Calculated properties

- Ag8Sn3 (space group C2/m), Ga_Sn (next to 11 Ag and 1 Sn), sublattice concentration 1/9: r2SCAN+SOC density of states within about 0.4 eV of the Fermi level 0.287 states/eV per atom
- V5CrC4 (space group Cm): PBEsol density of states within about 0.4 eV of the Fermi level 0.579 states/eV per atom, energy of mixing from Cr3C2 and V3C2 in the Cmcm structure 6.927 meV/atom
- Pt4GaSn (space group P4/mmm): r2SCAN density of states within about 0.4 eV of the Fermi level 0.324 states/eV per atom
- MgScIrPt (space group P4mm): HISS density of states within about 0.4 eV of the Fermi level 0.163 states/eV per atom
- CaCu2Zn9 (space group P6/mmm), neutral Cu vacancy, 36-atom cell: HSE06 density of states within about 0.4 eV of the Fermi level 0.234 states/eV per atom
- Rh3Pt5 (space group C2): v2-sregTM density of states within about 0.4 eV of the Fermi level 1.576 states/eV per atom
- Hf5In3 (space group P6_3/mcm), neutral V_In, 32-atom host supercell: PBEsol density of states within about 0.4 eV of the Fermi level 0.940 states/eV per atom
- ZrTiSi (space group P31m), Ge_Si (next to 6 Ti and 3 Zr), sublattice concentration 1/9: r2SCAN density of states within about 0.4 eV of the Fermi level 0.688 states/eV per atom
- SrMg3Ag2 (space group P6/mmm), neutral H_i, 36-atom host supercell: PBEsol density of states within about 0.4 eV of the Fermi level 0.486 states/eV per atom
- NbVC (space group P3m1), neutral Nb_V (site 2 of 3), 36-atom host supercell: r2SCAN density of states within about 0.4 eV of the Fermi level 0.516 states/eV per atom
- tetragonal NiRh2O4, S_O, sublattice concentration 1/16: HLE17 density of states within about 0.4 eV of the Fermi level 0.193 states/eV per atom, spin polarisation near the Fermi level -55.08 %, net spin moment of the cell 8 μB, largest spin moment on one atom 1.532 μB
- BeAg2SnTe4 (space group I-42m): r2SCAN+SOC (remark: doubtful: the average over energy may be far from the value at the Fermi level itself, and can even change the other way) density of states within about 0.4 eV of the Fermi level 0.174 states/eV per atom
- CaPd2Ga3 (space group P6/mmm): HSE03 density of states within about 0.4 eV of the Fermi level 0.366 states/eV per atom
- YPtAuIn (space group F-43m), neutral Y_Pt, 32-atom host supercell: r2SCAN density of states within about 0.4 eV of the Fermi level 0.460 states/eV per atom
- Ti2GaC MAX phase, Se_C, sublattice concentration 1/8: r2SCAN density of states within about 0.4 eV of the Fermi level 0.407 states/eV per atom
- Zr5RuSb3 (space group P6_3/mcm), neutral V_Ru, 36-atom host supercell: r2SCAN density of states within about 0.4 eV of the Fermi level 0.668 states/eV per atom